At the rev-vdW-DF2 level, the MoO adsorbate on a tetragonal MoSi₂(112) slab with Si termination and a pre-existing O adlayer of 12.1 atoms nm⁻² (supercell area of 1.24 nm²) (remark: the surface itself rearranges; the layer rearranges into a higher form than its reference, and a lower one may exist; an adsorbed atom has sunk below the surface; the layer has a lower arrangement that the search missed; may include a further rebuilding of the surface) shows a shortest Mo-Si distance (adsorbate Mo, surface Si) of 2.36 Å, a shortest adsorbate-surface Mo-Mo bond length of 3.15 Å, a shortest O-Si distance (adsorbate O, surface Si) of 1.67 Å and an adsorbate Mo–O bond length of 1.89 Å.